We ran DFT (r2SCAN) on silicon carbide (SiC) (F4̄3m, No. 216) (under hydrostatic tension) and found that its triaxial modulus 3B (three times the bulk modulus) is 682 GPa.
We ran DFT (r2SCAN) on Cuᵢ-Ge_Si in α-quartz silicon dioxide (lowest formation energy configuration for each q) (remark: not checked against measurements) and found that its lowest eigenvalue of the elastic dipole tensor in charge state +1, with the Fermi level at the VBM (positive for lattice expansion) is 1.3 eV, its middle of the three eigenvalues of the elastic dipole P, charge state q = +1, Fermi level pinned at the VBM, P > 0 for expansion is 2.1 eV and its most positive principal value of the elastic dipole tensor for charge state +1, Fermi level pinned at the VBM (positive for an expansive defect) is 4.3 eV.
We ran r2SCAN+rVV10//rev-vdW-DF2 on the reaction Ti(NH3)CpCl* → Ti(HCl)(NH2)(Cp)* on N/Ti-terminated TiN(100) (remark: the same calculation in rev-vdW-DF2 missed its lab check; the path's real top is probably higher; probably too high; only an estimate, as no saddle converged; the top lies below the separated reactants or products) and found that its energy barrier for the surface reaction from the adsorbed initial state is 2.03 eV.
When a C atom (bonded to 3 H and C; C-C 1.53 Å; one of 3 alike) of intact adsorbed Hf(NEtMe)4 on monoclinic HfO₂(1̄11) fluorinated to 18.3 F atoms/nm² (at a coverage of 0.76/nm²) is calculated with HSE06 ΔSCF on r2SCAN+rVV10 geometries (remark: not checked against measurements; the surface is metastable, as it has a lower form; a bond of the surface opens), the C 1s BE shift referenced to C attached to 3 H and one C in TEMAHf vapor is 0.87 eV.
When an O atom (of a hydroxyl; neighbours Zn at 2.00 Å (which has 4 O), Zn at 2.04 Å (4 O), In at 2.46 Å (6 O); H at 0.995 Å; 1.0 Å from the defect) at interstitial H (charge +1; as a hydroxyl; nearest metals Zn at 2.5 Å, Zn at 2.5 Å, Zn at 2.6 Å, In at 2.7 Å and In at 3.2 Å) in amorphous In-Ga-Zn oxide (In:Ga:Zn = 2:1:3) (1 eV broadening, energy scale calibrated to ZnO's measured peak) is calculated with r2SCAN with half a core hole (remark: such values missed their lab check; a learned potential made the glass; includes a lasting rearrangement of the glass), the O K-edge XANES onset energy at σ = 0.25 Mb is 533.46 eV, the center of gravity of the O K-edge absorption from 528 to 548 eV is 539.83 eV, the E_peak (O K-edge XAS, peak 1 of 2) is 536.6 eV and the O K-edge absorption peak energy (2nd of 2 peaks) is 540.5 eV.
When the band of the antisymmetric Ir-O stretch of O bonded to three Ir (2 modes per cell) at the reacting site after the step OH* → O* + H* (earlier: OH is adsorbed alone) on bare Ir(111) (1.0 nm² cell) is calculated with r2SCAN+rVV10 (remark: such values missed their lab check in r2SCAN+rVV10; the product may have lower forms), the harmonic band position averaged over modes with intensities as weights is 377 cm^-1 and the ν̃_harm with H replaced by ²H is 377 cm^-1.
We ran r2SCAN+rVV10//rev-vdW-DF2 on the reaction MoBr4* → MoBr3* + Br* on Si-terminated Mo3Si(110) precovered with 7.4 Cl per nm² (1.35 nm² cell) (remark: the same calculation in rev-vdW-DF2 missed its lab check on clean surfaces' barriers; the layer rearranges into a higher form than its reference, and a lower one may exist; any barrier to entering the layer is left out) and found that its saddle-point energy with respect to the gaseous reactant is -0.64 eV.
We ran HISS on V_N-V_Al in aluminum nitride (AlN) (spin-polarized, total moment 1 μB at charge state +1 and 0 μB at charge state 0, not the lowest-energy structure but a metastable one at charge state 0) (remark: from an extrapolated curve; such barriers missed their lab check, and real ones can be far lower) and found that its Eb,p (classical, CC diagram, q = 0 before capture) is 0.59 eV.
When an isolated Ag adatom on F-passivated Si(111) with one F per top-layer Si atom is calculated with r2SCAN+rVV10 (remark: this method missed its lab check on barriers; may depend on the cell and k-mesh; an idealized termination), the activation energy for adatom hopping along the easiest direction is 0.159 eV.
We ran harmonic transition-state theory on rev-vdW-DF2 on the dissociation of adsorbed CCCHC(O)CO into adsorbed CCCHC(C)O and O on Rh(100) (remark: this method missed its lab check on barriers) and found that its log10 of the forward rate coefficient in s⁻¹ at 200 °C is 1.4, its log10 of the forward rate coefficient in s⁻¹ at 300 °C is 3.4, its log10 of the forward rate coefficient in s⁻¹ at 400 °C is 4.8 and its common logarithm of the rate constant of the back reaction in s⁻¹ per site, at 300 °C and unit coverages is 3.4.
When randomly placed Ir atoms on Ru sites in Ru (P63/mmc) (25.0 per 100 lattice sites, atoms at rest, averaged over directions) is calculated with r2SCAN + Kubo-Greenwood on PBEsol geometries (remark: the extrapolation to zero broadening is over 20% unsure; spin-orbit coupling, which is left out, would probably raise it), the residual (zero-temperature) resistivity is 3.8 μΩ·cm and the residual resistivity per unit defect concentration is 0.15 μΩ cm per % of sites.
We ran DD-PBE0 on HSE06 geometries on Y_Zr-C_O in HZO (HfZrO₄) (Pc, No. 7) (polar orthorhombic phase, Hf and Zr in alternate (001) planes, charge +2, spin 1/2, on the O site with 2 Hf and 2 Zr at a mean 2.19 Å, about C1 symmetry, nucleus: Zr with 6 O at 2.06 to 2.19 Å and 1 C at 2.34 Å, 2.34 Å from the atom with the most spin) and found that its quadrupole interaction constant eQV_zz/h for zirconium-91 is 26.7 MHz and its Voronoi atomic spin population ρ is 0.070 electrons.
We ran rev-vdW-DF2//r2SCAN+rVV10 on the reaction Br(g) → Br(surface) on Br-covered ZrN(100) at a coverage of 9.5 Br atoms/nm², starting from the clean surface (0.84 nm² slab cell) (remark: not checked against measurements) and found that its average reaction energy from zero to this coverage is -3.37 eV.
When the splitting of the Si–N linkage of Si(NH₂)₂(OH)-NH₂ (a molecular model of silicon nitride) by a pair of HF molecules in aqueous media (extra explicit H2O: 3, etchant: 1 mol/L, preassociated, mechanism: associative) is calculated with ωB97M-V/SMD//B3LYP-D4 (remark: this method missed its lab check), the E_elec(RC) rel. to isolated reactants is -76.4 kJ mol⁻¹, the relative electronic energy of TS1 (Si–F bond forming, separated reactants = 0) is -64.6 kJ mol⁻¹, the relative electronic energy of the first intermediate (adduct, separated reactants = 0) is -128.7 kJ mol⁻¹, the electronic energy of the second transition state (hydrogen transfer) with respect to the isolated reactants is -124.7 kJ mol⁻¹, the electronic energy of the second reaction intermediate (adduct) measured from the reactants at infinite separation is -173.8 kJ mol⁻¹ and the electronic energy ΔE of the third TS (rupture of the Si–N bond) measured from the isolated reactants is -114.8 kJ mol⁻¹.
We ran PBEsol on HSE06 geometries on interstitial W in zinc-blende SiGe (F-43m) (an ordered alloy, charge +1, spin 1/2, about C3v symmetry, nucleus: Ge with 4 Si at 2.40 Å, 4.92 Å from the atom with the most spin) (remark: sensitive to the k-mesh; the isotropic part lacks core polarization) and found that its ⁷³Ge isotropic HF parameter a is -13.0 MHz and its ⁷³Ge axial hyperfine parameter b (defined by A∥ = a + 2b) is -2.46 MHz.
We ran hybrid DFT (HSE06) on N_O-N_O in IGZO (InGaZnO₄) (P2/m, No. 10) (Ga and Zn ordered in rows, charge +1, spin 1/2, on the O site with 2 Ga and 2 Zn at a mean 1.99 Å and the O site with 2 Ga and 2 Zn at a mean 1.99 Å, about C2h symmetry, nucleus: Ga with 5 O at 1.88 to 2.16 Å, 3.55 Å from the atom with the most spin, mean of 4 alike) (remark: the sign means little, as η is near 1) and found that its ⁶⁹Ga nuclear quadrupole coupling eQV_zz/h is -8.59 MHz and its ηQ is 0.96.
When the As_O defect in zinc(II) oxide (ZnO) (total magnetization (μB): 0 for q = +3, 1 for q = +2) is calculated with hybrid DFT (HSE06) (remark: it has rearranged away from the named sites; the same atoms are lower as another defect; a lower electronic state was found; one charge is never the lowest (negative U); one vibration describes it poorly; such values missed their lab check), the S (q = +3, from the q = +2 geometry) is 58, the effective phonon energy at charge +3, +3/+2 configuration coordinate is 29 meV and the effective phonon energy at charge +2, +3/+2 configuration coordinate is 22 meV.
When the Au_Mg defect in MgZnO₂ (Pmc2₁, No. 26) (atomically ordered alloy, each species in equilibrium with its pure elemental phase) is calculated with hybrid DFT (HSE06) (remark: not converged with the cell's size; not checked against measurements), the E_f(q = +2, EF = E_VBM) is 5.72 eV.
When a free-standing (100) film of 8 cation layers cut from anatase (I41/amd) TiO2 (2×1 cell, with 3 × (O added as a peroxide) on each face per 72 Å² cell) is calculated with PBEsol on r2SCAN+rVV10 geometries (remark: not checked against measurements), the surface energy per unit area (mean of both faces, relative to the crystal and free O2 at 0 K) is 1.06 J m-2, the oxygen adsorption energy E_ads per adatom in the peroxo configuration, with respect to the clean film and O₂ (exothermic if negative) is 0.546 eV and the size of the vacuum-level shift from one face to the other is 0.00 eV.
When an O atom (neighbours Ga at 1.89 Å (which has 4 O), In at 2.13 Å (5 O), In at 2.19 Å (6 O)) in amorphous phase of In-Ga-Zn-O with 10:1:1 cation stoichiometry (no defects, quench #5, broadening = 1 eV, energy calibrated to expt. ZnO peak) is calculated with r2SCAN with half a core hole (remark: not checked against measurements; a learned potential made the glass), the O K-edge XANES peak height (absolute cross section, peak 1 of 3) is 0.92 Mb, the σ_peak (O K-edge, 2nd of 3 peaks) is 1.17 Mb and the maximum cross-section of the 3rd of 3 peaks in the O K-edge absorption spectrum is 0.44 Mb.
When a Zn atom (bonded to 4 O; 2.51 Å from the defect) at interstitial H (charge -1; as a hydroxyl; nearest metals Zn at 2.4 Å, Zn at 2.5 Å, Ga at 2.6 Å, Zn at 2.7 Å and Ga at 2.9 Å) in a-GaZnO (Ga:Zn = 1:1) is calculated with LAK on r2SCAN geometries (remark: such values missed their lab check; a learned potential made the glass; metals trap two of the electrons), the zinc-67 quadrupolar coupling C_Q is 24.8 MHz.
When Cu on Al's site in Al4Sb3As (P-43m) (an ordered alloy) is calculated with r2SCAN+rVV10 with HSE06 band edges + a polaron self-interaction correction (remark: spin-orbit coupling matters here, and is left out; less sure for a partly filled d or f shell; may be too deep; a charge may not be stable; this method missed its lab check), the transition level ε(-1/-2) measured from the VBM is 0.97 eV and the transition level ε(-1/-2) measured down from the CBM is 0.45 eV.
When Ru diffusion along the Σ9 (114)[1-10] symmetric tilt grain boundary in bcc Mo is calculated with DFT (r2SCAN) (remark: this method missed its lab check), the E(substitutional Ru) − E(most stable Ru state there) is 0.00 eV, the energy of the Ru–vacancy complex on Mo sites above the most stable Ru configuration there is 1.61 eV and the excess energy of interstitial or interstitialcy Ru over the most favorable Ru state there is 0.99 eV.
When an O atom (bonded to 3 In; 2.54 Å from the defect) at an O vacancy holding two H (charge +2; as one H on metal and a hydroxyl; the missing O was bonded to 3 In and 1 Ga; nearest metals Ga at 2.0 Å, In at 2.1 Å, In at 2.2 Å, In at 2.4 Å and In at 3.6 Å) in a-InGaO (In:Ga = 3:1) is calculated with DFT (r2SCAN) (remark: not checked against measurements; a learned potential made the glass; without the cell's charged background, about 0.2 eV higher per unit of positive charge; with the core hole its sign may differ), the initial-state O 1s core-level binding energy shift relative to the O average in the defect-free film is -0.06 eV and the change in the atom's initial-state O 1s binding energy on introducing the defect is 0.40 eV.